First-principles data

InAgSe in #63, on the lattice of KInSe by DFT-PBEsol → mean distance to the nearest neighbour 2.677 Å, mean distance from the Ag site to its 14 nearest neighbours 3.643 Å